Computed values

An O atom (in C2H5O; bonded to C, and to Zn of the surface; accepting 2 H bonds from O) of reacted EtOH (split into C2H5O (on Zn) and H (on O)) on hydroxylated w-ZnO(0001) with a bridging OH coverage of 5.6 nm⁻² (surface concentration Γ = 0.92 nm⁻²) was studied in r²SCAN ΔSCF on r²SCAN+rVV10 geometries (remark: the slab has an unscreened polarization field; other products may be lower), where its final-state (screening) contribution to the O 1s binding energy shift from the substrate line equals 1.01 eV.